Computed values

According to GGA-PBEsol, Ru₂Mo in C2/m, no. 12 has an atomic volume of 14 Å³/atom.